Calculated properties

C₂₆H₂₈N₆ in P1̄, triclinic
functional: r2SCAN+rVV10
mean Bader charge on carbon atoms: 0.23 e
mean Bader charge on hydrogen atoms: 0.05 e
mean Bader charge on nitrogen atoms: -1.22 e